Simulation summary

Ti2Ag3 [I4/mmm], at 10 GPa by HSEsol -> N(E) within ~0.2 eV of EF 0.413 states/eV per atom, spin polarization around the Fermi energy -3.57 %, maximum local spin moment 0.880 μ_B